{"compound": "SrCaTi2O6", "space_group": "I-42m", "method": "MACE-MPA-0 (machine-learned potential)", "remark": "doubtful: the cell and its end members may not have kept one structure", "alloy formation enthalpy from the I4/mcm parent compounds CaTiO3 and SrTiO3 [meV atom⁻¹]": 5.661}